r2SCAN run on tetragonal Zr4Ag3 (I4/mmm, tetragonal) finished: volume = 20.6 Å³ per atom
sX-LDA run on CaTl2Br4 (C2/m), (100) surface, 12.2 Å film finished: computed band gap = 3.92 eV
PBEsol run on tetragonal La2Co3PtAs4 (P-4m2, tetragonal), neutral cobalt antisite on the arsenic site (CoAs) (site 2 of 3), cell size N_atoms = 30 finished: mean outward shift of the defect site's first shell of neighbours = -0.028 Å, largest shift of a host atom = 0.087 Å
PET-MAD-S 1.6 (machine-learned potential) run on orthorhombic BaAsF (Cmcm, orthorhombic) finished: volume = 23.9 Å³ per atom
LDA run on rhombohedral Ba4N2FBr (R-3m, rhombohedral), carbon on the nitrogen site (CN), substituted fraction x = 1/8 finished: computed gap between filled and empty levels = 0.000 eV
SevenNet-l3i5+D3(BJ) (machine-learned potential) run on trigonal InSiTe3 (P-31m, trigonal) finished: volume = 30.7 Å³ per atom
r2SCAN run on trigonal Ti3TaNb2Ru6(10-10) surface (P-3m1, trigonal), film thickness 3.8 Å (remark: doubtful) finished: density of states within about 0.2 eV of the Fermi level = 0.871 states/eV per atom
rev-vdW-DF2 run on monoclinic MgTi5Ni6 (C2/m, monoclinic), tantalum on the titanium site (TaTi) (site 2 of 3), substituted fraction x = 1/10 (remark: doubtful: it includes the strain energy of another functional's geometry) finished: substitution energy = 0.61 eV
SCAN+rVV10 run on tetragonal ordered PbS0.8Se0.2(001) surface (I4/m, tetragonal), film thickness 11.9 Å finished: electron affinity = 3.13 eV
PET-OMat-S (machine-learned potential) run on rhombohedral TiTaNb2C3(11-20) surface (R3m, rhombohedral), film thickness 6.2 Å finished: surface energy = 3.01 J/m²
HSE06 run on monoclinic Pd3Te4 (C2/m, monoclinic) finished: computed band gap = 0.00 eV; vs experiment: Pd1.5Te2 (alloy): band gap = 0 eV (a metal, no gap)
PET-OMat-S (machine-learned potential) run on monoclinic GeSH2 (Cm, monoclinic), neutral sulfur antisite on the germanium site (SGe), supercell size: 36 atoms, reference: pure elements (remark: doubtful: it includes the strain energy of another functional's geometry) finished: formation energy = 2.37 eV
r2SCAN run on tetragonal MgLaZnIn2(100) surface (I-4m2, tetragonal), film thickness 6.7 Å finished: mean distance to the nearest neighbour = 2.853 Å, distance between the film's outermost nuclei = 5.826 Å, shortest distance between two atoms = 2.620 Å
HISS run on Sr2MnO3Cl (P4/nmm), (100) surface, 7.7 Å film (remark: doubtful: this k-mesh is coarse for a metal) finished: electron affinity = 2.52 eV
r2SCAN run on hexagonal CaMgIn(10-10) surface (P-62m, hexagonal), film thickness 6.9 Å finished: surface energy = 0.89 J/m²
PBEsol run on triclinic SrPd2Bi2 (P-1, triclinic), antimony on the bismuth site (SbBi) (5-fold site), substituted fraction x = 1/12 finished: lattice constant a = 4.735 Å, lattice constant b = 4.870 Å, lattice constant c = 10.72 Å, mean distance from the doped site to its 5 nearest neighbours = 2.650 Å, change in volume per atom = -0.731 %